Computed values

* tetragonal TaAlW$_6$ in P4/mmm, no. 123: MACE-MPA-0 (machine-learned potential) (remark: without LO-TO splitting) ω$_{max}$(Γ) 279 1/cm
* CdSiBr6 in R-3: PET-MAD-S 1.6+D3(BJ) (machine-learned potential) (remark: without LO-TO splitting) ω$_{max}$(Γ) 302 1/cm
* tetragonal BSi$_2$As in I-42d, no. 122, (100) biaxial strain, ε = +1%: PBEsol (remark: without LO-TO splitting) ω$_{max}$(Γ) 730 1/cm
* cubic strontium hexafluorogermanate in Fm-3m, no. 225, (111) biaxial strain, ε = -1.2%: PBEsol (remark: without LO-TO splitting) ω$_{max}$(Γ) 639 1/cm